Calculated properties

When BeN2W [P6_3mc, no. 186] is calculated with the study of doping limits (r2SCAN+rVV10, against HSE06's band edges), the p-type doping limit above the VBM is -0.98 eV and the E_C − E_F at the n-type doping limit is 0.94 eV.

When a K_i center in O8Te2Zr [C2/c, no. 15] is calculated with r2SCAN, against HSE06's band edges, the donor ionization energy ΔE_D from the conduction band edge is 0.47 eV and the ionisation energy of the defect's deepest level with respect to the closer band edge is 0.47 eV.